compound	space group	case	theory	remark	result
the aqueous cleavage of the Si-Si bond of SiHF2-SiH3 (a cluster model of silicon) by OH⁻ with N(CH3)4⁺	-	3 further explicit waters, etchant at 1 mol/L, its parts already together, associative path	ωB97M-V/SMD//B3LYP-D4	this method missed its lab check	Gibbs energy barrier at 25 °C (largest rise from the reactants or any minimum reached first) 51.3 kJ/mol; log10 of the Eyring rate per bond in s⁻¹ (25 °C, 1 mol/L of preassociated etchant) 3.8
zircon (ZrSiO4)	-	interstitial Au, in the growth that favours it most, with chemical potentials relative to the elements of 0 eV for Au	r2SCAN with HSE06 band edges	a lower state may be missing; the guest may have taken a host atom's site; not checked against measurements	formation energy with Fermi level at valence band top (charge -1) 11.78 eV
HCl adsorbed on Ni-terminated δ-Ni2Si(100) (axes b < a < c) precovered with 15.3 Si per nm²	-	1.05 nm² cell	optB88-vdW//rev-vdW-DF2	the same calculation in rev-vdW-DF2 missed its lab check on clean surfaces	adsorption energy (negative if bound) -0.40 eV
a-In–Ga–Zn–O with cation ratio In:Ga:Zn = 10:1:1	-	O atom (neighbours In at 2.11 Å (which has 5 O), In at 2.17 Å (5 O), In at 2.17 Å (6 O), In at 2.18 Å (6 O)), defect-free, quenched sample 6	r²SCAN	not checked against measurements; a learned potential made the glass	initial-state O 1s binding-energy shift (relative to its element's mean in the defect-free film) 0.23 eV
reaction IrCp(CO)2* → IrCp(CO)* + CO* on Ir(111) precovered with 5.0 O per nm²	-	1.61 nm² cell	optB88-vdW//rev-vdW-DF2	the same calculation in rev-vdW-DF2 missed its lab check on clean surfaces' barriers; an adsorbate's ring lies on the surface, and has nearly left its metal	activation barrier from the adsorbed reactant 0.53 eV
monoclinic HfO2	P21/c	Nb-on-Hf substitution paired with a C-on-O substitution, charge +2, spin 1/2, on the O site with 3 Hf at a mean 2.08 Å, about C1 symmetry, nucleus: Nb with 6 O at 1.99 to 2.19 Å and 1 C at 2.02 Å, part of the defect, 2.02 Å from the atom with the most spin	HSE06	-	net spin on the atom (in its Voronoi cell) 0.078 electrons; net s spin on the atom (in its PAW sphere) 0.001 electrons; net p spin on the atom (in its PAW sphere) 0.002 electrons; net d spin on the atom (in its PAW sphere) 0.069 electrons
neutral hydrolysis in water of the Ti–O bond in the Ti silicate cluster model TiF3–OSi(OH)3	-	3 further explicit waters, in pure water, hydrolysis	ωB97M-V/C-PCM//B3LYP-D4	this method missed its lab check; rough, as its top isn't a saddle; the metal has fewer neighbors than in many solids, so may react far more easily than its film; the metal may hold too few waters; ωB97M-V's barriers on metals are below measured ones; forms with a further bridge, which can be much lower, were left out	Gibbs energy barrier at 25 °C (largest rise from the reactants or any minimum reached first) 53.5 kJ/mol; log10 of the Eyring rate per bond in s⁻¹ (25 °C, in pure water) 3.4
SiF2 bound to the Si-terminated (210) face of HfSi (unit cell with b < c < a)	-	-	rev-vdW-DF2	this method missed its lab check on binding energies	harmonic free energy of adsorption at 10 Pa (200 °C) -0.60 eV; harmonic free energy of adsorption at 10 Pa (300 °C) -0.35 eV; harmonic free energy of adsorption at 10 Pa (400 °C) -0.09 eV
SiO2 on Si0.75Ge0.25(110) strained to Si	-	Si dangling bond (backed by three Si, a centre of the Pb family) near the interface, 0.9 Å into the Si0.75Ge0.25 from interface 1, total charge -1, reaction: Si-H + H in a bond of the channel → bare Si + H2	r2SCAN + harmonic transition-state theory	one path at one site in one model; the bonds that change differ from those named; only H's modes are counted; no tunnelling; the same calculation in HSE06 missed its lab check	kinetic isotope effect on the forward rate, hydrogen over deuterium (at 125 °C) 3.2; kinetic isotope effect on the forward rate, hydrogen over deuterium (at 400 °C) 2.1; kinetic isotope effect on the reverse rate, hydrogen over deuterium (at 125 °C) 3.6; kinetic isotope effect on the reverse rate, hydrogen over deuterium (at 400 °C) 2.6
single Cl atom adsorbed on monolayer hexagonal BN	-	-	rev-vdW-DF2	not checked against measurements	adsorption energy from the free atom (negative if bound) -0.720 eV
(0001) face of wurtzite-structure ZnO after hydroxylation, carrying 5.6 OH bridges per nm²	-	Ga atom (in C4H12GaN2; bonded to 2 N, and to 2 O of the surface) of the adsorbed product of the step O-H* + Ga(NMe2)3 → O-Ga(NMe2)2* + HNMe2, coverage 0.92 per nm²	r2SCAN ΔSCF on r2SCAN+rVV10 geometries	not checked against measurements; the slab has an unscreened polarization field; the product may have lower forms	core-level Ga 2p3/2 binding-energy shift (relative to Ga bonded to 3 N in gaseous Ga(NMe2)3) -2.99 eV; initial-state part of the Ga 2p3/2 shift (relative to Ga bonded to 3 N in gaseous Ga(NMe2)3) -2.20 eV; final-state (screening) part of the Ga 2p3/2 shift (relative to Ga bonded to 3 N in gaseous Ga(NMe2)3) -0.79 eV
AlH(CH3)2I* + Cu* ⟶ Al(CH3)2I* + CuH* on the mixed Al-Cu termination of the θ phase of CuAl2, (101) face	-	-	rev-vdW-DF2	this method missed its lab check; a bond is so stretched that an adsorbate may be little more than its pieces; further bonds break past the saddle	activation barrier from the separately adsorbed reactants 0.45 eV
bare (-111) surface of monoclinic ZrO2	-	surface Zr atom (bonded to 6 O, and to O of the adsorbate; 1.4 Å below the adsorbate-free surface's top heavy atom; one of 2 alike) beside reacted CF3COOH (split into C2F3O2 (on Zr) and H (on O)), coverage 0.75 per nm²	r2SCAN+rVV10	other products may be lower	shortest bond length Zr-O 2.06 Å; longest bond length Zr-O 2.21 Å; bond length Zr-O (to the adsorbate) 2.22 Å
individual gold atom adsorbed on the (0001) surface of cobalt under an equibiaxial compressive strain of 1.5%	-	-	transition-state theory on r2SCAN+rVV10 with RPBE's prefactor	not checked against measurements	rate per path of hopping in the easiest direction (25 °C) 4e+10 s⁻¹
HfZrO4	Pc	W on Hf's site next to interstitial H, polar orthorhombic phase, Hf and Zr in alternate (001) planes, charge -1, spin 1, about C1 symmetry, nucleus: W with 1 H at 1.70 Å and 6 O at 2.05 to 2.20 Å, part of the defect and with the most spin	DD-PBE0 on HSE06 geometries	-	net spin on the atom (in its Voronoi cell) 1.442 electrons
gaseous Sc(C2H5)2Cl	-	-	ωB97X-D3(BJ)	-	dipole moment 3.09 D
Si(111):Cl with one Cl per top Si	-	etch step F(g) → F (on the site's own Si), with none of the surface's bonds parted (the first reaction of F• near the Si-Si back bond of (*Si)3SiCl), 1.15 nm² cell	RPBE//r2SCAN+rVV10	not checked against measurements; its electronic state is in doubt	reaction energy (from the separated reactants to the product) -2.50 eV
acetic acid adsorbed on bare ZrN(100)	-	coverage 0.73 per nm², reacted: split into C2H3O2 (on Zr) and H (on Zr), 1 O-H bond opened	r2SCAN+rVV10	this method missed its lab check; other products may be lower	reactive adsorption energy from the gas (negative if exothermic) -3.53 eV
WSi2	I4/mmm	interstitial Re	optB86b-vdW on r2SCAN geometries	not checked against measurements; may not be converged with the cell's size	solution energy (against bulk Re) 7.73 eV
In-Zn-O in the amorphous phase (In:Zn at. ratio 1:2)	-	O atom (bonded to 2 In and 3 Zn at 1.97 to 2.53 Å), defect-free, quenched sample 7	r²SCAN	such values missed their lab check; a learned potential made the glass	quadrupole coupling C_Q of ¹⁷O -2.42 MHz; field-gradient asymmetry η 0.40
exit-channel complex of the gas-phase Al(CH3)3 + O → Al(CH2)(CH3)2 + OH abstraction	-	triplet	PW6B95-D3(BJ)//ωB97X-D3(BJ)	not checked against measurements	enthalpy at 298 K relative to the separated reactants -228.5 kJ/mol
MoSi2	I4/mmm	vacancy-assisted Os migration, on Mo's site, paired with a vacancy of Mo, rich limits set by the pure elements or spontaneous vacancies, ignoring other compounds	RPBE on r2SCAN geometries	the same calculation in r2SCAN missed its lab check; may not be converged with the cell's size; an upper bound; diffusion in real samples may be far faster	activation energy of diffusion with equilibrium vacancies (Mo-rich) 9.21 eV; activation energy of diffusion with equilibrium vacancies (Si-rich) 7.83 eV
amorphous In-Ga-Zn oxide (In:Ga:Zn = 2:3:1)	-	O atom (bonded to 1 In and 2 Ga; 2.97 Å from the defect) at an O vacancy with one H 2.5 Å away (charge -1; as H on metal; the missing O was bonded to 2 Ga and 1 Zn; the metals nearest to the vacant site are Ga at 1.4 Å, Zn at 1.6 Å, Ga at 2.9 Å, Ga at 3.4 Å and Zn at 3.4 Å)	r²SCAN	such values missed their lab check; a learned potential made the glass; metals trap two of the electrons, and in HSE06 such forms are almost never as stable as charge +1	quadrupole coupling C_Q of ¹⁷O 5.36 MHz; field-gradient asymmetry η 0.61
a-In–Ga–Zn–O with cation ratio In:Ga:Zn = 1:3:2	-	O atom (bonded to 3 Ga and 1 Zn; 2.92 Å from the defect) at an O vacancy (charge 0; the missing O was bonded to 1 Ga and 3 Zn; nearest metals Zn at 1.2 Å, Ga at 1.4 Å, Zn at 3.0 Å, Zn at 3.2 Å and Ga at 3.2 Å)	LAK on r2SCAN geometries	such values missed their lab check; a learned potential made the glass; includes a lasting rearrangement of the glass	quadrupole coupling C_Q of ¹⁷O 2.70 MHz
surface-hydroxylated α-Al2O3(0001) with bridge-bonded OH at an areal density of 15.3 nm⁻²	-	band of the O-H stretch of OH bonded to Mo (one mode per cell) at the reacting site after the step O-MoCl4* + H2O → O-MoCl3(OH)* + HCl (earlier: MoCl5 binds at O-H and loses Cl as HCl), 1.4 nm² cell	r2SCAN+rVV10	such values missed their lab check in r2SCAN+rVV10; the product may have lower forms	harmonic wavenumber 3695 cm-1; anharmonic wavenumber (Morse estimate) 3501 cm-1; harmonic wavenumber with D in place of H 2688 cm-1
Ge3N4	P63/m	β-Si3N4-type structure, in tension along [0001], other stresses relaxed	r²SCAN	-	true tensile stress (at 15% tensile strain) 35.9 GPa; true tensile stress (at 17.5% tensile strain) 37.7 GPa; true tensile stress (at 20% tensile strain) 38.4 GPa; true tensile stress (at 22.5% tensile strain) 38.5 GPa; true tensile stress (at 25% tensile strain) 37.7 GPa
In-Zn-O in the amorphous phase (In:Zn at. ratio 1:3)	-	Zn atom (bonded to 4 O; 2.64 Å from the defect) at an O vacancy holding one H (charge -1; as H on metal; the missing O was bonded to 2 In and 1 Zn; nearest metals Zn at 1.9 Å, In at 2.1 Å, In at 2.2 Å, Zn at 2.6 Å and Zn at 2.9 Å)	LAK on r2SCAN geometries	such values missed their lab check; a learned potential made the glass; it may ionize in a larger cell; metals trap two of the electrons, and in HSE06 such forms are almost never as stable as charge +1	quadrupole coupling C_Q of ⁶⁷Zn 18.6 MHz
F-decorated As vacancy near the Al2O3 interface on the As-terminated GaAs(001) surface	-	0.7 Å into the GaAs from interface 1, the upper As-terminated (001) face of GaAs against Al2O3	HISS	one site in one model; shallow levels aren't counted; its depth differs with its charge	stable charge across the gap of GaAs 0.00 e
ordered Mg0.25Zn0.75Se	P-43m	Au-on-Mg substitution, an ordered alloy	r²SCAN	-	distance from the Au atom to its nearest neighbour, Se (charge 0) 2.56 Å; displacement of the Au atom from the lattice site (charge 0) 0.02 Å; distance from the Au atom to its nearest neighbour, Se (charge -1) 2.58 Å; displacement of the Au atom from the lattice site (charge -1) 0.03 Å
polar Pca2₁ phase of ZrO2 with 6.25 cat.% Ba and compensating vacancies on 3.12% of O sites	-	(001) film at 0% biaxial strain, one quasi-random Zr30Ba2O62 cell, uniform polarization reversal with oxygen crossing the cation planes, through Pbcm	r2SCAN+rVV10	-	volume per cation site (at the transition state) 34.05 Å³; calculated band gap (at the transition state) 3.8 eV
indium on the silicon site near the interface of a-SiO2 on a-InGaZnO4	-	5.5 Å into the amorphous SiO2 from interface 1, at a site bonded to 4 O	TASK	one site in one model; shallow levels aren't counted	stable charge across the gap of amorphous InGaZnO4 -1 e
gaseous BCl2(OSiMe3)	-	name: dichloro(trimethylsiloxy)borane	binary-encounter-Bethe (BEB) theory on Hartree-Fock orbitals with an ωB97M-V threshold	this method missed its lab check	peak total electron-impact ionization cross section 20.1 Å²